With vdW-DF-cx, we obtain for HfZr3S8 (space group P-4m2) a mean electron mass of 0.18 electron masses. Calculations on HfZrO4 (space group Pc) with RPBE yield a mean electron mass of 1.44 electron masses. Calculations on ScYAl2O6 (space group P-3m1) with r2SCAN yield a mean electron mass of 0.44 electron masses. Calculations on AlAs ((110) plane strained biaxially by +1.6%, remaining dimensions unchanged) with RPBE yield a mean electron mass of 0.09 electron masses. As measured, unstrained AlAs (F-43m) has an electron mass of 0.35 m_e (density-of-states, approximate). Calculations on high quartz (SiO2) (under uniaxial strain of +0.5% in the [0001] direction) with r2SCAN yield a mean electron mass of 0.52 electron masses. In the lab, SiO2 (amorphous) shows an electron mass of 0.5 m_e (film, tunnelling effective mass, thermally grown thin oxide, Fowler-Nordheim tunnelling). With LDA, we obtain for Cu2ScGaO4 (space group P-3m1) a mean electron mass of 0.47 electron masses. With PBE+D3(BJ), we obtain for AlYO3 (space group P3m1) a mean electron mass of 0.38 electron masses. Calculations on Hg2TeO3 (space group Pma2) with revTPSS yield a mean electron mass of 0.66 electron masses. Calculations on β-ZrNCl with r2SCAN+D3(BJ) yield a mean electron mass of 0.81 electron masses. With PBEsol, we obtain for YScTaNbO8 (space group P2) (under uniaxial strain of -1.2% in the [001] direction) a mean electron mass of 2.14 electron masses. Calculations on SnS2 (space group Fd-3m) (+1.6% uniaxial strain along [111], other dimensions held) with PBE yield a mean electron mass of 0.41 electron masses. Calculations on Sc2InN3 (space group Immm) (-3.6% uniaxial strain along [100]) with r2SCAN yield a mean electron mass of 0.43 electron masses.